Cs₂KRbAgAuP₂ in P1 by SevenNet-l3i5 (machine-learned potential) -> polycrystalline transverse sound velocity 1.035 km s⁻¹, θ_D from elastic constants 106.7 K